Simulation summary

(cyclopentadienyl)tris(dimethylamido)hafnium adsorbed on a full inhibitor layer of 1,2,4-triazole (bound by triazole + OH* → C2H2N3* + H2O; 3.4 per nm²) on amorphous SiO2 with 4.1 OH per nm² (1.45 nm² cell) was studied in HSE06-D3(BJ)//r2SCAN+rVV10 (remark: not checked against measurements; one patch of a glass that a learned potential made; the slab has a lower form), where its molecular adsorption energy (negative if bound) equals -0.89 eV.
Bis(ethylcyclopentadienyl)ruthenium adsorbed on a full inhibitor layer of aniline (bound by aniline + OH* → C6H6N* + H2O; 4.2 per nm²), less one molecule per cell, on model native oxide of Cu: Cu<sub>2</sub>O(100), bridging OH coverage 5.6 per nm² (1.43 nm² cell) was studied in rev-vdW-DF2//r2SCAN+rVV10 (remark: not checked against measurements), where its molecular adsorption energy (negative if bound) equals -0.69 eV.
(cyclopentadienyl)tris(dimethylamido)hafnium adsorbed on a full inhibitor layer of 3-hexyne (bound by hexyne + H* → C6H11*; 2.5 per nm²), less one molecule per cell, on non-crystalline HfO<sub>2</sub> with 6.7 surface OH groups per square nanometer (1.19 nm² cell) was studied in r2SCAN+rVV10 (remark: not checked against measurements; one patch of a glass that a learned potential made), where its molecular adsorption energy (negative if bound) equals -1.08 eV.
Acetylacetone (enol) adsorbed on bare W(110) surface (1.13 nm² cell) was studied in RPBE//r2SCAN+rVV10 (remark: not checked against measurements), where its molecular adsorption energy (negative if bound) equals -0.65 eV.
Within rev-vdW-DF2//r2SCAN+rVV10, trimethylindium adsorbed on non-crystalline Al<sub>2</sub>O<sub>3</sub> with 7.2 surface OH groups per square nanometer (1.11 nm² cell) (remark: not checked against measurements; includes a surface proton's move; one patch of a glass that a learned potential made; the slab has a lower form) is found to have a molecular adsorption energy (negative if bound) of -1.04 eV.
Within rev-vdW-DF2//r2SCAN+rVV10, tetrakis(dimethylamido)hafnium adsorbed on a full inhibitor layer of benzaldehyde (bound by benzaldehyde → C7H5O* + ½ H2; 2.5 per nm²), less one molecule per cell, on bare Ru(0001) surface (1.57 nm² cell) (remark: not checked against measurements; the inhibitors move aside, over an unknown barrier) is found to have a molecular adsorption energy (negative if bound) of -0.69 eV.
Within HSE06-D3(BJ)//r2SCAN+rVV10, RuO4 adsorbed on a full inhibitor layer of acetic acid (bound by AcOH + NH2* → C2H3O2* + NH3; 4.3 per nm²) on amorphous Si3N4 with 4.3 NH2 and 4.3 NH per nm² (1.16 nm² cell) (remark: not checked against measurements; one patch of a glass that a learned potential made; the slab has a lower form) is found to have a molecular adsorption energy (negative if bound) of -0.65 eV.
Tetrakis(dimethylamido)hafnium adsorbed on a full inhibitor layer of trimethoxy(propyl)silane (bound by Si(nPr)(OMe)3 → SiC5H13O2* + CH3O*; 1.7 per nm²) on bare TiN(100) (1.78 nm² cell) was studied in optB88-vdW//r2SCAN+rVV10 (remark: not checked against measurements; its electronic state is in doubt), where its molecular adsorption energy (negative if bound) equals -0.87 eV.
Within rev-vdW-DF2//r2SCAN+rVV10, MoCl5 adsorbed on a full inhibitor layer of acetic acid (bound by AcOH → C2H3O2* + ½ H2; 6.7 per nm²) on bare Cu(111) surface (1.48 nm² cell) (remark: not checked against measurements; the adsorbed precursor is ionized, so this holds only at about one per cell) is found to have a molecular adsorption energy (negative if bound) of -0.99 eV.
Within optB88-vdW//r2SCAN+rVV10, bis(ethylbenzene)molybdenum adsorbed on a full inhibitor layer of acetylacetone (enol) (bound by Hacac → C5H7O2* + ½ H2; 3.3 per nm²) on bare Mo(110) surface (1.54 nm² cell) (remark: not checked against measurements) is found to have a molecular adsorption energy (negative if bound) of -0.93 eV.
H2 adsorbed on a full inhibitor layer of bis(dimethylamino)dimethylsilane (bound by SiMe2(NMe2)2 + H* → SiC4H12N* + C2H7N; 2.3 per nm²) on hydroxylated monoclinic ZrO<sub>2</sub>(-111) facet bearing 4.5 bridging OH groups per square nanometer (1.33 nm² cell) was studied in r2SCAN+rVV10 (remark: this method missed its lab check on layers' densities and losses), where its molecular adsorption energy (negative if bound) equals -0.13 eV.